| Formula | Space group | System | Theory | Remark | Work function [eV] |
|---|---|---|---|---|---|
| Ta8Co | I4/mmm | (110) surface, 13.5 Å film | GGA-PBEsol | - | 4.88 |
| (010) monoclinic CoNiCu4 surface | Cm | 4.9 Å film | GGA-PBEsol | - | 4.53 |
| TaRu5Si4 | - | (101) thin film, about 9 Å thick (on the ordered crystal's own axes), with Ir for the outermost Ru | MS1 | - | 4.78 |
| (110) tetragonal Ca5Au4Ge surface | P4/mmm | 7.5 Å film | HSE | - | 2.89 |
| Cu3GeO4 | - | (010) thin film, about 11 Å thick (on the ordered crystal's own axes) | r²SCAN | - | 5.03 |
| TiCoPtGa | I-4m2 | (100) surface, 3.9 Å film | HSE | - | 4.29 |
| (001) orthorhombic Ti2CrCN2 surface | Immm | 13.3 Å film | HSE | - | 3.21 |
| (110) tetragonal PtGaAl4 surface | I41/amd | 4.2 Å film | r²SCAN | - | 4.56 |
| (100) tetragonal HfPt8 surface | I4/mmm | 12.6 Å film | GGA-PBEsol | - | 5.35 |
| RuZn3 | - | (100) thin film, about 7 Å thick, with Li for the outermost Zn | GGA-PBEsol | - | 3.55 |
| (001) tetragonal Cs2AgF4 surface | - | 14.4 Å film | r²SCAN | - | 4.31 |
| (100) orthorhombic MnZn2N3 surface | Cmc21 | 9.4 Å film | GGA-PBEsol | not the ground state | 4.29 |
| Mn2Fe3Pd | C2/m | (010) surface, 3.5 Å film | GGA-PBEsol | - | 4.49 |
| Au3Ag | P-6m2 | (11-20) surface, 7.1 Å film | r²SCAN | - | 4.85 |
| (001) tetragonal Pd2Cu surface | I4/mmm | 11.0 Å film | GGA-PBEsol | - | 5.24 |
| BaBi5 | Immm | (100) surface, 7.6 Å film | WC | doubtful: the cell's symmetry or starting geometry may have kept it from a lower structure | 3.80 |
| (010) monoclinic Ag6ZnGa5 surface | C2/m | 13.1 Å film | r²SCAN | - | 4.31 |
| (010) orthorhombic WRh2Co surface | Ama2 | 9.2 Å film | optB88-vdW | - | 4.80 |
| HfZr2Rh3 | Immm | (001) surface, 14.9 Å film | GGA-PBEsol | - | 3.94 |
| (110) orthorhombic La3InGe surface | Fmmm | 5.8 Å film | r²SCAN | - | 2.94 |
| (110) tetragonal MgLa2 surface | P4/mmm | 5.3 Å film | SG4 | - | 3.02 |
| TiTcCoSn | F-43m | (110) surface, 8.7 Å film | TASK | - | 3.95 |
| Rh2Si | Pnma | (010) surface, 7.8 Å film | HSEsol | - | 4.96 |
| (10-10) MgZn2-type CaCd2 surface | - | 10.3 Å film | HSE | - | 3.19 |